First-principles data

Σ77 (645)[11-2] symmetric tilt grain boundary in CsCl-type IrAl by r2SCAN -> largest interstitial void radius, measured to the nearest nucleus 2.25 Å
Σ25(710)[001] symmetric tilt boundary in an fcc Rh bicrystal by r2SCAN -> largest interstitial void radius, measured to the nearest nucleus 2.33 Å
C11b MoSi$_{2}$ (334)[1$\bar{1}$0] symmetric tilt grain boundary by r2SCAN -> largest interstitial void radius, measured to the nearest nucleus 2.27 Å
the Σ17 (334)[1-10] symmetric tilt grain boundary in bcc W by r2SCAN -> largest interstitial void radius, measured to the nearest nucleus 2.18 Å